With DFT-HSE06, we obtain for a regular O atom (as a self-trapping site) near the interface of amorphous HfO2 on amorphous InGaZn4O7 (layer: amorphous HfO2, distance from interface 1: 3.7 Å, bonded atoms: 2 Hf) (remark: one site in one model; this method missed its lab check) an Et − Ev (+2/0), a-InGaZn4O7 of 1.14 eV, a trap depth below the conduction band of amorphous InGaZn4O7, +2/0 transition of 1.34 eV, an Et − Ev (+2/0), a-HfO2 of 0.95 eV and a trap depth below the conduction band of amorphous HfO2, +2/0 transition of 4.61 eV.